First-principles data

| Crystal | Symmetry | Functional | Result |
|---|---|---|---|
| TaFe4Co | F-43m, #216 | r²SCAN | R at λ = 450 nm 51 %; R at λ = 550 nm 62 %; R at λ = 633 nm 59 %; R at λ = 650 nm 60 % |
| RbPd(SO4)2 | P-1, #2 | r²SCAN | density-of-states mass of conduction electrons 4.9 m0; effective density of states at the conduction band edge at 300 K 2.7e+20 cm⁻³; CB1–CB2 separation within the CBM spin channel 2.24 eV; separation between the spin-up and spin-down conduction band minima 2.18 eV; hole mass 6.0 m0; density-of-states mass m_d* for holes 8.3 m0 |
| fcc ScH3 | - | r²SCAN | ⟨V_Bader⟩(Sc) 9.3 Å^3; ⟨V_Bader⟩(H) 5.8 Å^3 |
| LaRh2Ge2 | P4/nmm | r²SCAN | imaginary part of the dielectric constant due to interband transitions at 3 eV 11; imaginary part of the dielectric constant due to interband transitions at 5 eV 8.1 |